Calculated properties

Formula, Space group, Functional, Volume [Å³/atom]
Ba3Tb4O9, R32, r2SCAN meta-GGA, 17.3
KSrNbWO6, Pmmm, optB86b-vdW, 12.7